Simulation summary

Crystal & Method & Work of separation [J/m²] & Shortest distance across [Å] & Contact potential [eV] \\
\hline
Nb$_3$Pt(110) (Pm$\bar{3}$n) covered by TiTc(110) (Pm$\bar{3}$m) & r2SCAN+rVV10 & 4.79 & 2.44 & -0.114 \\